| formula | symmetry | case | method | result |
|---|---|---|---|---|
| Au3TaTe4 | P-42m, No. 111 | +1% (001) biaxial strain | GGA-PBEsol | average volume per atom 27 Å3/atom |
| CsCl-type iron monoaluminide | - | +1.5% [001]/[110] shear strain | GGA-PBEsol | ⟨d_NN⟩ 2.447 Å; shortest Al nearest-neighbour distance 2.447 Å; maximum first-shell Al–neighbour separation r_max 2.482 Å |